Simulation summary

According to a photodiode's simulation (drift-diffusion, with HSE06's gap and AMSET on r2SCAN's bands), BiScO4 (P2/c) has a product of 3 dB bandwidth and QE of 0.00 GHz and a quantum efficiency at a wavelength of 580 nm of 0.00 %.
According to a photodiode's simulation (drift-diffusion, with HSE06's gap and carriers and r2SCAN's spectrum), ZnIn2SiN4 (I-42m) has a product of 3 dB bandwidth and QE of 0.00 GHz.
At the a photodiode's simulation (drift-diffusion, with HSE06's gap and carriers and r2SCAN+rVV10's spectrum) level, NaInSe2 (R-3m) shows a product of 3 dB bandwidth and QE of 0.00 GHz and a quantum efficiency at a wavelength of 850 nm of 0.00 %.
At the a photodiode's simulation (drift-diffusion, with HSE06's gap and AMSET on r2SCAN's bands) level, thortveitite-type scandium disilicate shows a product of 3 dB bandwidth and QE of 0.00 GHz and a quantum efficiency at a wavelength of 193 nm of 0.00 %.
According to a photodiode's simulation (drift-diffusion, with HSE06's gap and AMSET on r2SCAN's bands), Zn2Ge3O8 (C2/m) has a product of 3 dB bandwidth and QE of 0.00 GHz and a quantum efficiency at a wavelength of 355 nm of 0.00 %.
At the a photodiode's simulation (drift-diffusion, with HSE06's gap and AMSET on r2SCAN's bands) level, As2S2O9 (P21/c) shows a product of 3 dB bandwidth and QE of 0.00 GHz and a quantum efficiency at a wavelength of 248 nm of 0.00 %.
At the a photodiode's simulation (drift-diffusion, with HSE06's gap and AMSET on r2SCAN's bands) level, yellow-phase rubidium tin iodide (Pnma) shows a product of 3 dB bandwidth and QE of 0.00 GHz and a quantum efficiency at a wavelength of 670 nm of 0.00 %.
According to a photodiode's simulation (drift-diffusion, with HSE06's gap and AMSET on r2SCAN's bands), AcGaO3 (Pm-3m) has a product of 3 dB bandwidth and QE of 0.00 GHz and a quantum efficiency at a wavelength of 266 nm of 0.00 %.
According to a photodiode's simulation (drift-diffusion, with HSE06's gap and AMSET on r2SCAN's bands), Zn3BeS4 (R3m) has a product of 3 dB bandwidth and QE of 0.00 GHz and a quantum efficiency at a wavelength of 355 nm of 0.00 %.
According to a photodiode's simulation (drift-diffusion, with HSE06's gap and AMSET on r2SCAN's bands), magnesium peroxide (Pa-3) has a product of 3 dB bandwidth and QE of 0.00 GHz and a quantum efficiency at a wavelength of 355 nm of 0.00 %.
At the a photodiode's simulation (drift-diffusion, with HSE06's gap and AMSET on r2SCAN's bands) level, LiSrLaF6 (P3) shows a product of 3 dB bandwidth and QE of 0.00 GHz and a quantum efficiency at a wavelength of 193 nm of 0.00 %.
According to a photodiode's simulation (drift-diffusion, with HSE06's gap and AMSET on r2SCAN's bands), ReO3-type aluminum fluoride has a product of 3 dB bandwidth and QE of 0.00 GHz and a quantum efficiency at a wavelength of 193 nm of 0.00 %.
At the a photodiode's simulation (drift-diffusion, with HSE06's gap and AMSET on r2SCAN's bands) level, trigonal yttrium oxyfluoride shows a product of 3 dB bandwidth and QE of 0.00 GHz and a quantum efficiency at a wavelength of 193 nm of 0.00 %.
At the a photodiode's simulation (drift-diffusion, with HSE06's gap and AMSET on r2SCAN's bands) level, germanium dioxide (Fdd2) shows a product of 3 dB bandwidth and QE of 0.00 GHz and a quantum efficiency at a wavelength of 248 nm of 0.00 %.
According to a photodiode's simulation (drift-diffusion, with HSE06's gap and carriers and r2SCAN+rVV10's spectrum), ordered Cs0.75K0.25S (Immm) has a product of 3 dB bandwidth and QE of 0.00 GHz and a quantum efficiency at a wavelength of 850 nm of 0.00 %.
According to a photodiode's simulation (drift-diffusion, with HSE06's gap and carriers and r2SCAN's spectrum), MgHfN2 (I41/amd) has a product of 3 dB bandwidth and QE of 0.00 GHz.